First-principles data

formula & symmetry & functional & remark & result \\
\hline
SrZr2NbN5 & P21/c & r2SCAN & - & crystal density 6.06 g/cc; decomposition energy (negative if stable) -37 meV per atom; energy of cohesion 6.41 eV atom⁻¹ \\
ErMnRu$_{2}$B$_{4}$ & P$\bar{6}$m2, No. 187 & r2SCAN & 4f levels left out & calculated band gap 0.0 eV \\
SrAg5Bi3 & P6mm & r2SCAN & - & crystal density 9.12 g/cc; decomposition energy (negative if stable) 170 meV per atom; energy of cohesion 2.62 eV atom⁻¹; total density of states (TDOS) at E$_{F}$ 0.34 per eV per atom \\
Co$_{2}$Fe$_{6}$VO$_{8}$(PO$_{4}$)$_{3}$ & C2, No. 5 & r²SCAN+U & - & bulk modulus B$_{0}$ 145 GPa \\